Calculated properties

| Formula | Symmetry | Method | Remark | ω_max(Γ) [cm⁻¹] |
|---|---|---|---|---|
| ScV3O9 | C2/c, #15 | DFT-r2SCAN | without LO-TO splitting | 1037 |
| molybdenum pentoxide | Pmmn, #59 | r2SCAN+U+rVV10 | without LO-TO splitting | 891 |
| CoBO3 | R-3c, #167 | r2SCAN+U | without LO-TO splitting | 1290 |
| Mn(IO3)2 | P21 | DFT-r2SCAN | without LO-TO splitting | 788 |
| MgGaAlTe3Se | P1, #1 | r2SCAN+rVV10 | without LO-TO splitting | 341 |
| ordered Cd0.75Zn0.25Te | P-43m, #215 | r2SCAN+rVV10 | without LO-TO splitting | 166 |
| elpasolite-type (NH4)2NaAlF6 | - | DFT-r2SCAN | has imaginary modes; without LO-TO splitting | 3490 |
| cubic perovskite cesium cadmium fluoride | Pm-3m, #221 | DFT-r2SCAN | without LO-TO splitting | 375 |
| PdTe2 | P-3m1 | r2SCAN+rVV10 | without LO-TO splitting | 181 |
| MgZnSnSe4 | I-4, #82 | r2SCAN+rVV10 | without LO-TO splitting | 300 |
| delafossite EuCuO2 | - | DFT-r2SCAN | without LO-TO splitting | 639 |
| sodium trihydrogen selenite | P21/c, #14 | DFT-r2SCAN | has imaginary modes; without LO-TO splitting | 2848 |